First-principles data

HSE06 on r²SCAN+rVV10 geometries predicts that Cl-doped 2H-MoSe2 (P63/mmc) with 2.08% of Se sites substituted (6.7×10²⁰ cm⁻³) (bulk, neutral dopants in a periodic supercell, pristine r2SCAN+rVV10 lattice constants, 3m site symmetry, SOC neglected) (remark: not checked against measurements; another form is close in energy, and other methods may prefer it; unreliable, as the coarse k-mesh may polarize the carriers falsely) has a spin splitting at the top of the valence band (E_minority − E_majority) of 0.017 eV.